At the RPBE ΔSCF on r²SCAN+rVV10 geometries level, a surface W atom (bonded to 10 W, and to Mo and Cl of the adsorbate; level with the adsorbate-free surface's top heavy atom; one of 2 alike) beside the adsorbed product of the step MoCl3* → MoCl2* + Cl* (earlier: MoCl5 dissociates at its bond to Cl, then the fragment gives Cl to the face) on clean W(110) (coverage = 0.88/nm2) (remark: its lab check passed, but had no case like this; one Cl had left the Mo atom beforehand, which the equation doesn't show; the product may have lower forms) shows a binding energy of the W 4f7/2 photoemission line (zero at the Fermi level, calibrated using one measured line) of 31.28 eV and a ΔEB(W 4f7/2) relative to the substrate line of -0.11 eV.